Calculated properties

According to DFT-r2SCAN, trigonal dilithium hexafluorozirconate (remark: without LO-TO splitting) has a highest zone-center phonon of 579 cm-1.
At the DFT-HSE06 level, Cu2FeMnN2Ni4 [I4/mmm] (remark: not the ground state; doubtful) shows a volume of 11.2 Å³/atom.